Computed values

Task: estimate the r2SCAN+rVV10 result for the reaction Ga(CH3)3(g) + H* → Ga(CH3)2* + CH4(g) (exchange with a surface group; the molecule's C atom bonds to the surface group's H atom, and the rest of the molecule stays on the surface) at a surface N atom on hydrogen-covered InN(0001̄) (three out of four top-layer atoms carry H, 1.30 nm² simulation cell).
Answer: TS distance between the C and H atoms that become bonded 1.34 angstrom, R(Ga-C) in the transition-state geometry, bond broken 2.44 angstrom, R(N-H) in the transition-state geometry, bond broken 1.42 angstrom and lower bound on the magnitude of the imaginary frequency at the transition state 1274 cm⁻¹